First-principles data

We ran LDA on the (11-20) surface of SnSi2CGe2 (P3m1) (7.5 Å film) and found that its γ_surf is 1.27 J/m^2. When the (11-20) surface of CaZnO2 (R-3m) (8.0 Å film) is calculated with rigid-ion Morse (force field), the γ_surf is 1.31 J/m^2. When a (0 0 1)-oriented surface of B20 AlPt (P213) (7.4 Å film) is calculated with r2SCAN+rVV10 (remark: doubtful: it includes the strain energy of another functional's geometry), the γ_surf is 1.79 J/m^2. When a (11-20)-oriented surface of rhombohedral BaNi2Sb2Ti (R3m) (8.5 Å film) is calculated with MACE-MPA-0 (machine-learned potential), the γ_surf is 0.88 J/m^2. When the (001) surface of Cd2P3Cl (C2/c) (15.1 Å film) is calculated with SevenNet-l3i5+D3(BJ) (machine-learned potential), the γ_surf is 0.66 J/m^2. We ran r2SCAN on the (100) surface of Ga2Te5 (I4/m) (3.9 Å film) and found that its γ_surf is 0.35 J/m^2. In experiments on AsGa (zinc-blende, F-43m), the surface energy is 0.86 J/m² ((110) face). When a (10-10)-oriented surface of wurtzite AsGa (14.1 Å film) is calculated with bond-order (force field), the γ_surf is 0.94 J/m^2. We ran PET-OMat-S (machine-learned potential) on a (0001)-oriented surface of rhombohedral ordered W0.25Mo0.75 (R-3m) (5.5 Å film) and found that its γ_surf is 3.03 J/m^2. When a (1 1 0)-oriented surface of orthorhombic NbPt2 (Immm) (9.1 Å film) is calculated with PBE, the γ_surf is 1.91 J/m^2. We ran WC on a (10-10)-oriented surface of hexagonal NZr (P63/mmc) (11.0 Å film) and found that its γ_surf is 2.51 J/m^2. We ran PBE on a (1 1 0)-oriented surface of tetragonal NaPb (P4/mmm) (7.1 Å film) (remark: doubtful: it includes the strain energy of another functional's geometry) and found that its γ_surf is 0.36 J/m^2. We ran PET-MAD-S 1.6 (machine-learned potential) on a (11-20)-oriented surface of CoO2Pt delafossite (8.4 Å film) and found that its γ_surf is 2.14 J/m^2. When a (1 0 0)-oriented surface of monoclinic CoPdSi2 (P21) (9.2 Å film) is calculated with PBE (remark: doubtful: it includes the strain energy of another functional's geometry), the γ_surf is 0.78 J/m^2. We ran PBEsol on a (0 1 0)-oriented surface of monoclinic O4RuV (P21/c) (9.5 Å film) and found that its γ_surf is 0.98 J/m^2. We ran PBE on a (0 1 0)-oriented surface of monoclinic AgCu2Ni (P21/m) (7.9 Å film) (remark: doubtful: it includes the strain energy of another functional's geometry) and found that its γ_surf is 1.55 J/m^2. We ran PBE on a (1 1 0)-oriented surface of tetragonal GeLaPt (I41md) (4.6 Å film) and found that its γ_surf is 0.94 J/m^2. When a (10-10)-oriented surface of trigonal Cu2GaInO4 (P-3m1) (5.4 Å film) is calculated with rSCAN (remark: doubtful: it includes the strain energy of another functional's geometry), the γ_surf is 0.78 J/m^2. We ran SevenNet-0 (machine-learned potential) on a (11-20)-oriented surface of rhombohedral CHf2NZr (R3m) (8.1 Å film) and found that its γ_surf is 2.06 J/m^2. We ran PET-OMAD-S (machine-learned potential) on a (0 1 0)-oriented surface of orthorhombic GaIn2 (Fmmm) (9.5 Å film) (remark: doubtful) and found that its γ_surf is 0.43 J/m^2. When the (001) surface of α-cristobalite GeO2 (P41212) (7.3 Å film) is calculated with PET-MAD-S 1.6 (machine-learned potential), the γ_surf is 1.66 J/m^2. When the (11-20) surface of CuAgBr2 (R3m) (8.1 Å film) is calculated with PBE+D3(BJ) (remark: doubtful: it includes the strain energy of another functional's geometry), the γ_surf is 0.19 J/m^2. We ran vdW-DF on a (1 0 0)-oriented surface of monoclinic ordered Hf0.5Zr0.5Si (P21/m) (10.6 Å film) (remark: doubtful: it includes the strain energy of another functional's geometry) and found that its γ_surf is 1.69 J/m^2. We ran PET-OMat-S+D3(BJ) (machine-learned potential) on the (11-20) surface of Zn2SeTe (R3m) (8.3 Å film) and found that its γ_surf is 0.44 J/m^2. We ran PBEsol on a (0 0 1)-oriented surface of B31 NiSi (5.6 Å film) and found that its γ_surf is 2.16 J/m^2.